Simulation summary

Crystal, Space group, Functional, E_hull [meV per atom], Cohesive energy per atom [eV/atom], Density ρ [g/cm3], lab value
triclinic strontium lithium nitridoaluminate, P1̄, DFT (r2SCAN), 0.0, 5.07, 3.72, density 3.67 g/cm³ (Eu2+-activated phosphor)